Simulation summary

[optB88-vdW] Al3Ga4NSb6 (R3m, rhombohedral): D(E) averaged from about 0.4 eV below to about 0.4 eV above E_F = 0.093 states/eV per atom
[HSE06] BiAcRb2S4 (P2/m, monoclinic), under 2 GPa: calculated direct gap E_g,dir = 2.888 eV
[r2SCAN+rVV10] Ga3B4P7 (I-4m2, tetragonal), under 6 GPa: average volume per atom = 14 A^3/atom
[LDA] SnGeSe4 (C2/m): average volume per atom = 23 A^3/atom
[r²SCAN] ordered In0.5Ga0.375Al0.125P (P-4m2, tetragonal): calculated density = 4.272 g/cm3, mean nearest-neighbor separation = 2.426 Å, a = 4.008 Å, unit cell dimension c = 22.83 Å, mean bond length between the P site and its 4 nearest neighbours = 2.462 Å
[GGA-PBEsol] In3CdBa (I-4m2, tetragonal), under uniaxial strain of -2% in the [100] direction: calculated electronic band gap = 0.0 eV
[GGA-PBEsol] ordered In0.5Ga0.25Al0.25Sb (P-4m2, tetragonal): incompressibility = 46 GPa
[LDA] Ga2Hf (P6/mmm, hexagonal): D(E) averaged from about 0.2 eV below to about 0.2 eV above E_F = 0.184 states/eV per atom, mean carrier speed at the Fermi energy = 5.159 10⁵ m/s
[rev-vdW-DF2] YTiInGa (F-43m), on the lattice of YScInGa: D(E) averaged from about 0.2 eV below to about 0.2 eV above E_F = 1.182 states/eV per atom, mean carrier speed at the Fermi energy = 2.533 10⁵ m/s, spin polarisation in the vicinity of the Fermi level = 47.66 %, largest local spin magnetic moment μ_spin = 0.892 μ_B
[LDA] Ga2Zr (P6/mmm, hexagonal): lowest zone-center optical phonon frequency (negative if imaginary) = -32.25 cm^-1
[GGA-PBEsol] BiMgCsBr6 (P312, trigonal) (remark: without LO-TO splitting): highest phonon wavenumber at q = 0 (without LO–TO splitting) = 241 cm^-1
[SevenNet-l3i5 (machine-learned potential)] Ta4Mo3 (P6/mmm): lowest zone-center optical phonon frequency (negative if imaginary) = 80.62 cm^-1